First-principles data

crystal & symmetry & case & method & remark & result \\
\hline
(100) TiNi3 surface & I4/mmm, #139 & 3.5 Å film & MEAM (force field) & - & specific surface energy 2.28 J/m2 \\
(110) RaPo surface & Fm-3m, #225 & 12.9 Å film & WC & doubtful: it includes the strain energy of another functional's geometry & specific surface energy 0.49 J/m2 \\
Ti2AlN & R3m, #160 & vanadium atom occupying a Ti lattice site (site 2 of 2), 1 in 14 & HSE06 & - & density of states N(E) averaged over approximately EF ± 0.4 eV 0.319 states/eV per atom \\
In6N2P3As & P3m1, #156 & S_N (site 2 of 2), 1 in 8 & WC & doubtful: the moment doesn't fit the electron count, so bands are partly filled on this k-mesh & calculated energy gap between occupied and unoccupied states 0.000 eV \\
MnFe2Ge & - & film with its surfaces parallel to the (110) planes, about 8 Å thick, with Ru for the outermost Fe & r²SCAN & doubtful & magnetic moment 1.56 μ_B/atom \\
(100) Be4B surface & P4/nmm, #129 & 5.0 Å film & PBEsol & - & density of states N(E) averaged over approximately EF ± 0.2 eV 0.237 states/eV per atom \\
(110) WRu2Zn surface & Fm-3m, #225 & 4.3 Å film & r²SCAN & - & density of states N(E) averaged over approximately EF ± 0.2 eV 0.830 states/eV per atom \\
SrInN & - & film with its surfaces parallel to the (100) planes, about 10 Å thick (on the ordered crystal's own axes), with Li for the outermost In & PBEsol & - & density of states N(E) averaged over approximately EF ± 0.2 eV 0.627 states/eV per atom \\
IrRhCoCu & P3m1 & (11-20) surface, 4.0 Å film & r²SCAN & doubtful & specific surface energy 2.49 J/m2 \\
(010) ScZrZn2 surface & Cmcm, #63 & 4.7 Å film & PBEsol & - & workfunction 3.55 eV \\
(110) Lu4Hf3O12 surface & P-1, #2 & 7.8 Å film & HSE12s & - & calculated minimum vertical band gap 5.417 eV \\
(001) Mn3Co2 surface & C2/c, #15 & 5.8 Å film & PBEsol & doubtful & magnetic moment 1.39 μ_B/atom \\